First-principles data

| Formula | Space group | System | Theory | Remark | Result |
|---|---|---|---|---|---|
| cubic PdTi | Pm-3m, #221 | at the lattice parameters of HfPd | DFT-r2SCAN | doubtful | elastic constant C11 67.49 GPa; elastic constant C12 83.33 GPa; elastic constant C44 16.07 GPa |
| monoclinic AuAgK4SbAs | Cm, #8 | - | SevenNet-0 (machine-learned potential) | - | volume 33.0 Å³/atom |
| monoclinic BiAlScLaO6 | Pm, #6 | - | DFT-PBEsol | - | volume 13.1 Å³/atom |
| BiSbSTe2 | R3m | -2% biaxial strain in the (0001) plane | PBE+D3(BJ) | - | mean electron mass 0.15 m_e |
| Ta2HfN3 | P-6 | - | SCAN | doubtful: it includes the strain energy of another functional's geometry | energy of formation -1.51 eV/atom |
| Cd3ZnTe2Se2 | Cmm2 | +0.5% biaxial strain in the (010) plane | DFT-PBE | - | volume 31.4 Å³/atom |
| trigonal Au3CsSe2 | P-3m1, #164 | - | HSE06@PBE | - | theoretical band gap 2.09 eV |
| orthorhombic Zn3Fe2Tb2Sb | Cmcm, #63 | - | DFT-PBE | - | lattice constant a 4.328 Å; lattice constant b 16.04 Å; lattice constant c 8.787 Å |
| rhombohedral ZnMg3Si2O8 | R-3m, #166 | (0001) biaxial strain, ε = +0.8% | DFT-PBE | - | lattice constant a 5.849 Å; lattice constant c 13.97 Å; density 3.881 g/cm³; mean distance to the nearest neighbour 1.801 Å; shortest distance from Si to its first shell of neighbours 1.680 Å; longest distance from Si to its first shell of neighbours 1.685 Å |
| MoZrTaS6 | - | sheet, on the lattice of MoZrTaSe6 | WC | doubtful | spin polarisation near the Fermi level 16.28 % |
| monoclinic YSb2BN4 | Cm, #8 | at 6 GPa | AM05 | - | hole mass (harmonic mean over directions) 0.700 m_e |
| tetragonal Ni3Co2Si10 | I4/mmm, #139 | (001) biaxial strain, ε = -0.75% | DFT-PBE | - | density of states within about 0.4 eV of the Fermi level 0.175 states/eV per atom; energy relative to the unstrained cell 1.003 meV/atom; mean in-plane stress, positive in tension -1.564 GPa |